Computed values

With DFT-r2SCAN, we obtain for B27 TiSi (remark: without LO-TO splitting) a highest phonon wavenumber at q = 0 (without LO–TO splitting) of 464 cm⁻¹.
Calculations on EuIrSi3 (europium iridium silicide) in I4mm with DFT-r2SCAN (remark: without LO-TO splitting) yield a highest phonon wavenumber at q = 0 (without LO–TO splitting) of 384 cm⁻¹.